Computed values

At the r²SCAN level, Y$_{\mathrm{W}}$ in wolframite-type magnesium tungstate (1 in 8) shows a net magnetic moment of the simulation cell (spin only) of 3 μ_B and a maximum spin magnetic moment on a single atom of 0.761 μ_B.

According to SOGGA, RhKSeS (space group No. 12) has a bulk elastic modulus of 65 GPa.

According to HSE, the (100) surface of BaSrSi (space group Pnma) (12.6 Å film) has a surface energy per unit area of 0.51 J m-2.

According to GGA-PBEsol, GaB$_{3}$N$_{4}$ (space group No. 215) has a total (electronic + ionic) dielectric constant of 9.1.